DFT results

monoclinic O6 Pa1 Pb2 V1 [#14] | r2SCAN meta-GGA | absolute local spin moment on V including SOC 1.48 μB
triclinic Cl8 Cu2 Mn1 Pb1 [#2] | r2SCAN+U+rVV10 | absolute local spin moment on Cu including SOC 0.38 μB | absolute local spin moment on Mn including SOC 3.91 μB | net spin magnetisation including spin-orbit coupling 3.00 μB per formula unit
monoclinic Cl8 H2 Tc1 Tl1 [#12] | r2SCAN+rVV10 | absolute local spin moment on Tl including SOC 0.17 μB | absolute local spin moment on Tc including SOC 1.77 μB
tetragonal Ca2 N1 Ni1 Pt1 [#123] | r2SCAN meta-GGA | absolute local spin moment on Ni including SOC 0.50 μB